Calculations on the O atom (of those within 4 Å) whose 1s level changes most at an O vacancy holding one H (charge -1; with two electrons trapped on metals) in amorphous gallium-zinc oxide (1:1 Ga:Zn) with LAK on r²SCAN geometries (remark: such values missed their lab check; a learned potential made the glass; some sites may ionize in a larger cell; some sites aren't minima in HSE06; some sites include a lasting rearrangement of the glass) yield an average absolute quadrupolar coupling constant C_Q of O-17, 3 sites bonded to 3 Ga of 4.67 MHz and a mean magnitude of the ¹⁷O quadrupolar coupling constant C_Q over the 7 sites coordinated by 1 Ga and 2 Zn of 4.42 MHz.

Calculations on a Zn atom (bonded to 4 O at 1.92 to 2.08 Å) in In-Ga-Zn oxide (amorphous, 2:3:1 metal atomic ratio) (defect-free, melt-quenched sample 6) with DFT (r2SCAN) (remark: such values missed their lab check; a learned potential made the glass) yield a zinc-67 quadrupolar coupling C_Q of 21.3 MHz and a η (EFG) of 0.63.

With DD-r²SCAN, we obtain for a complex of hafnium-site strontium and a hydrogen interstitial defect in m-hafnium oxide (energetically preferred configuration in each charge state) (remark: the pair may not be bound; not checked against measurements) a (-/3-) charge transition level above the VBM of 4.95 eV, a pressure coefficient of the (-1/-3) charge transition level with respect to the valence band edge of 17 meV/GPa and a pressure derivative of the (-1/-3) level depth below the conduction-band minimum of -9 meV/GPa.

With r²SCAN molecular dynamics, we obtain for one impact of a neutral 25 eV Ar atom on pristine Ru(0001) (normally incident, aimed 0.77 Å from a top-layer Ru atom and 1.30 Å from one 2.0 Å deep, substrate temperature 0 K, depths relative to the highest substrate atom, negative above it) (remark: one trajectory, not a mean) a nearest-neighbor distance of the projectile at t = 1.2 fs of 4.09 Å, a nearest-neighbor distance of the projectile at t = 7.1 fs of 3.46 Å, a nearest-neighbor distance of the projectile at t = 13 fs of 2.83 Å, a nearest-neighbor distance of the projectile at t = 19 fs of 2.21 Å, a nearest-neighbor distance of the projectile at t = 25.5 fs of 1.66 Å and a nearest-neighbor distance of the projectile at t = 28.6 fs of 1.54 Å.

Calculations on the gas-phase dissociative ionization e⁻ + Sc(OH)(OiPr)2 → Sc(OiPr)2⁺ + OH + 2 e⁻ with B2GP-PLYP-D3(BJ)//ωB97X-D3(BJ) (remark: not checked against measurements) yield a reaction threshold energy from thermochemistry at 0 K of 10.94 eV.

With DFT (r2SCAN), we obtain for a complex of gallium-site beryllium and gallium-site tin in zinc-blende gallium arsenide (#216) (charge 0, Cs symmetry, atom: the defect's Be, with 4 As as neighbours) an Einstein wavenumber ν̃_E in the stiffest direction with the remaining atoms held fixed of 465 cm⁻¹, an Einstein wavenumber along the intermediate principal axis (all other atoms fixed) of 461 cm⁻¹ and an Einstein-oscillator wavenumber ν̃_E for one atom vibrating along its axis of smallest force constant in an otherwise rigid lattice of 444 cm⁻¹.

With hybrid DFT (HSE06), we obtain for Ga on Ge's site next to Ga on Ge's site in rutile GeO2 (P42/mnm) (charge 0, spin 1, about Cs symmetry, nucleus: Ge with 6 O at 1.82 to 1.93 Å, 1.93 Å from the atom with the most spin) an e²qQ/h of ⁷³Ge of 19.2 MHz, a quadrupole asymmetry parameter of 0.56, a spin density integrated over the atom's Voronoi cell of -0.009 electrons, an atomic s spin population ρs (PAW sphere) of -0.003 electrons, a p-orbital spin population in the atom's PAW sphere of -0.008 electrons and a d contribution to the site's PAW-sphere spin magnetisation of -0.002 electrons.

Calculations on aluminum-site lithium in wurtzite aluminum nitride (#186) (charge -1, spin 1/2, about C3v symmetry, nucleus: Al with 4 N at 1.89 to 1.91 Å, 2.83 Å from the atom with the most spin) with PBEsol on HSE06 geometries (remark: the isotropic part lacks core polarization) yield a ²⁷Al isotropic hyperfine coupling constant of 5.73 MHz and a b(²⁷Al) = (A∥ − A_iso)/2 of 0.43 MHz.

With RPBE//rev-vdW-DF2, we obtain for the reaction Co(iPr-amd)2* → Co(CH3CH(CH2)NC(CH3)NCH(CH3)CH3)(iPr-amd)* + H* on Co/Si-terminated CoSi(100) precovered with 14.1 Si per nm² (1.56 nm² cell, iPr-amd: N,N'-diisopropylacetamidinate) (remark: the surface itself rearranges; DFT didn't follow the whole path; may be bound too weakly, as this method favours another spin; the reactant is unbound in this method, so this means little) an activation energy from the adsorbed reactant of 2.30 eV.

With rev-vdW-DF2, we obtain for outward diffusion of F at the Ni-terminated δ-Ni2Si(100) surface (cell convention b < a < c, F, 1.9 nm⁻², most stable site with depth d ≤ 2.15 Å → most stable site on the surface) (remark: not checked against measurements; rough, as the saddle is mainly a motion of other atoms; the saddle leads to a state with a displaced host atom) a ZPE correction to Ea of -0.02 eV and a pre-exponential factor k0 of the rate coefficient at 300 °C of 6.1e+12 s⁻¹.

Calculations on a Ga atom (bonded to 4 O; 2.65 Å from the defect) at interstitial H (charge -1; as H on metal; nearest metals Ga at 1.5 Å, Zn at 2.2 Å, Ga at 2.7 Å, Ga at 3.2 Å and Zn at 3.7 Å) in amorphous gallium-zinc oxide (2:1 Ga:Zn) with DFT (r2SCAN) (remark: such values missed their lab check; a learned potential made the glass; usually not the lowest form at this charge) yield a ⁷¹Ga quadrupolar coupling constant C_Q of 14.7 MHz and a η (EFG) of 0.58.

Calculations on a Zn atom (neighbours O at 1.92, 1.92 and 1.94 Å; H at 1.80 Å; nearest metal Ga at 2.80 Å; 1.8 Å from the defect) at an O vacancy holding one H (charge 0; as H on metal; the missing O was bonded to 1 Ga and 2 Zn; nearest metals Ga at 1.6 Å, Zn at 1.9 Å, Zn at 1.9 Å, Zn at 2.9 Å and Ga at 3.2 Å) in amorphous gallium-zinc oxide (1:5 Ga:Zn) with LAK on r²SCAN geometries (remark: not checked against measurements; a learned potential made the glass; it may ionize in a larger cell; the isotropic part lacks core polarization; this form is never the stable one in HSE06) yield a ⁶⁷Zn isotropic hf coupling of 44.2 MHz, a ⁶⁷Zn hyperfine coupling Axx (smallest-magnitude principal value) of 39.2 MHz, a ⁶⁷Zn hyperfine principal value (intermediate in magnitude) of 39.8 MHz and a zinc-67 principal hyperfine parameter A of largest magnitude of 53.6 MHz.

With r²SCAN-D4/SMD//B3LYP-D4, we obtain for the aqueous-phase oxidation of Si(GeH3)(OH)2-GeH3 (a cluster representing SiGe) at the Si-Ge bond by the HO2⁻ ion (multistep oxidation in 1 M etchant with 2 extra explicit solvent waters) (remark: this method missed its lab check; no saddle was found, so a constrained structure stands in for it) a G_rel of the 1st TS (forming Si–O bond, 25 °C, zero at separated reactants) of 21.1 kJ/mol.

Calculations on the reaction B2H6(g) → BH3* + BH3(g) (dissociative adsorption; one BH3 stays on the Ga atom) at the two atoms of one dimer (bare Ge and bare Ga) on 2×1-reconstructed Ge(001), otherwise H-terminated (2.56 nm² supercell) with rev-vdW-DF2//r²SCAN+rVV10 (remark: r2SCAN+rVV10 missed its lab check on barriers; the products lie above the transition state; the saddle covers only part of the step) yield a surface reaction barrier from the adsorbed reactant, E_act of 0.50 eV, a ΔE‡ measured from the infinitely separated reactants of 0.19 eV and an overall activation energy, largest rise from any state to a later one, with desorption included of 1.04 eV.

Calculations on interstitial Zn in β-Si3N4 (P63/m) (neutral, 1e20 defects/cm³, averaged over directions) with PBEsol (partly with r²SCAN force constants) + T-matrix and Boltzmann transport (remark: the same calculation in r2SCAN missed its lab check; this method makes the pure crystal's conductivity far too high; rough, as an atom is too loosely held to be harmonic) yield a phononic thermal conductivity kph at 200 K of 136 W m-1 K-1, a phononic thermal conductivity kph at 400 K of 72.7 W m-1 K-1 and a phononic thermal conductivity kph at 600 K of 49.6 W m-1 K-1.

With RPBE ΔSCF on r²SCAN+rVV10 geometries, we obtain for an F atom (bonded to Ta, and to 2 Mo of the surface) of intact adsorbed TaF5 on bare Mo(110) surface (θ = 0.89 nm⁻²) (remark: its lab check passed, but had no case like this; partly dissociated, with a bond stretched by over 18%) a BE(F 1s) relative to the Fermi edge with single-line experimental calibration of 684.39 eV.

With DFT (r2SCAN), we obtain for a complex of gallium-site germanium and a nitrogen self-interstitial in wurtzite gallium nitride (charge +1, C1 but nearly Cs symmetry, local vibrational mode: the highest of 4, mainly a stretch of N-N) a fractional contribution of the defect's nitrogen atom to the kinetic energy of the mode of 0.51, a fraction of the mode's kinetic energy on one N atom 1.34 Å from the defect N atom of 0.49 and an inclination to the c axis of the motion of the nitrogen atom in the defect of 50 deg.

Calculations on a Ga atom (bonded to 6 O at 1.88 to 2.04 Å) in amorphous In-Ga-Zn oxide (In:Ga:Zn = 1:4:1) (defect-free, quenched sample 3) with DFT (r2SCAN) (remark: such values missed their lab check; a learned potential made the glass; the sign means little, as η is near 1) yield a ⁷¹Ga quadrupolar coupling constant C_Q of 10.9 MHz and a η (EFG) of 0.96.

Calculations on a neutral Sb atom on N's site in clean InN(10-10) surface (1.61 nm² supercell) with r²SCAN+rVV10 (remark: includes a rearrangement of the surface) yield an average bond distance ⟨r⟩ to the surrounding host atoms for Sb in the third atomic plane of 2.81 Å.

Calculations on an O atom (bonded to 3 Ga; 1.91 Å from the defect) at an O vacancy (charge 0; the missing O was bonded to 3 Ga; nearest metals Ga at 1.2 Å, Ga at 1.7 Å, Ga at 2.6 Å, Ga at 3.1 Å and Ga at 3.1 Å) in amorphous gallium-zinc oxide (5:1 Ga:Zn) with HSE06 on r²SCAN geometries (remark: such values missed their lab check; a learned potential made the glass; includes a lasting rearrangement of the glass) yield a C_Q(¹⁷O) of 5.74 MHz.

Calculations on gaseous LuI (name: lutetium monoiodide) with G0W0@ωB97X-D3(BJ)//ωB97X-D3(BJ) (remark: not checked against measurements) yield a binding energy of occupied level 1, counted from the highest, with levels of like energy grouped of 6.9 eV, a binding energy of occupied level 2, counted from the highest, with levels of like energy grouped of 9.8 eV, a binding energy of occupied level 3, counted from the highest, with levels of like energy grouped of 10.8 eV, a binding energy of occupied level 4, counted from the highest, with levels of like energy grouped of 17.7 eV, a binding energy of occupied level 5, counted from the highest, with levels of like energy grouped of 20.3 eV and a binding energy of occupied level 6, counted from the highest, with levels of like energy grouped of 37.6 eV.

With DFT (r2SCAN), we obtain for palladium-site platinum in hexagonal palladium silicide (#189) (energetically preferred site among the inequivalent ones) (remark: not checked against measurements) a defect formation energy of dissolved Pt, chemical potentials fixed by bulk Pt and bulk Pd of -0.17 eV.

Calculations on an O atom (neighbours Ga at 1.87 Å (which has 4 O), In at 2.09 Å (6 O), In at 2.12 Å (5 O)) in underdense amorphous InGaZnO4 of density 4.75 g/cm³ (defect-free, melt-quenched sample 5, broadened by 1 eV, energy scale aligned to the experimental peak of ZnO) with r²SCAN with half a core hole (remark: not checked against measurements; a learned potential made the glass) yield an O K-edge XANES peak height (absolute cross section, peak 1 of 4) of 0.89 Mb, an absolute height of the 2nd of 4 peaks in the oxygen K-edge absorption spectrum of 0.80 Mb, an absolute height of the 3rd of 4 oxygen K-edge absorption peaks of 1.12 Mb and a σ_abs at the 4th of 4 O K-edge maxima of 0.38 Mb.

Calculations on Cu_i at the Ga-terminated core of the Lomer dislocation in cubic gallium phosphide (#216) (Burgers vector 1/2⟨110⟩, line along ⟨110⟩, glide plane (001), core structure: 5/7 ring, one defect per 15.4 Å of line) with HSE06 on r²SCAN geometries (remark: the same calculation in r2SCAN missed its lab check in Si; may be much too strong, as the cell's other dislocations add to the shear; includes the potential of a charged line, which depends on the cell; the crystal between the cell's cores is strongly sheared) yield a dislocation binding energy of the defect with charge +1, positive if attractive of 1.00 eV.